harmonic transition-state theory on optB88-vdW//rev-vdW-DF2 run on dissociation of adsorbed CH₃CH₂C(O)CHCHCCH into adsorbed CH₃CHC(O)CHCHCCH and H on Mo(110) (remark: the same calculation in rev-vdW-DF2 missed its lab check on barriers) finished: log10 of the forward rate constant in s⁻¹ at 200 °C = 8.5, log10 of the forward rate constant in s⁻¹ at 300 °C = 9.2, log10 of the forward rate constant in s⁻¹ at 400 °C = 9.8, base-10 logarithm of the per-site reverse rate constant in s⁻¹ at 300 °C and unit coverages = 5.7, log10 of the reactive sticking probability at 300 °C = 0.0